{"formula": "theta-Al2O3", "sg": "C2/m", "case": "F on O's site next to a vacancy of O, charge 0, spin 1/2, on the O site with 3 Al at a mean 1.83 Å and the O site with 3 Al at a mean 1.79 Å, about C1 symmetry, nucleus: O with 3 Al at 1.78 to 1.84 Å, 3.39 Å from the atom with the most spin", "xc": "PBEsol on HSE06 geometries", "¹⁷O Fermi contact term [MHz]": -42.9, "uniaxial hyperfine constant b of the oxygen-17 nucleus (A∥ = a + 2b) [MHz]": -3.93, "e²qQ/h for ¹⁷O [MHz]": 2.48, "spin density integrated over the atom's Voronoi cell [electrons]": 0.033}
{"formula": "m-HfO₂", "case": "Zr_Hf-Oᵢ, charge -1, spin 1/2, about C1 symmetry, nucleus: O with 3 Hf at 2.05 to 2.10 Å, 4.44 Å from the atom with the most spin", "xc": "PBEsol on HSE06 geometries", "remark": "this charge is never the stable one", "¹⁷O Fermi contact term [MHz]": -4.81, "uniaxial hyperfine constant b of the oxygen-17 nucleus (A∥ = a + 2b) [MHz]": -4.38, "e²qQ/h for ¹⁷O [MHz]": -0.60, "spin density integrated over the atom's Voronoi cell [electrons]": 0.027}